DFT results

Calculations on Lu on the Hf site neighboring F on the O site in monoclinic hafnium oxide (charge +1, spin 1/2, on the O site with 3 Hf at a mean 2.08 Å, about C1 symmetry, nucleus: Hf with 7 O at 2.04 to 2.26 Å, 3.51 Å from the atom with the most spin) with HSE06 (remark: the isotropic part lacks core polarization) yield an isotropic ¹⁷⁷Hf hyperfine coupling a of -3.99 MHz and an axial ¹⁷⁷Hf hyperfine coupling b (A∥ = a + 2b) of 0.06 MHz.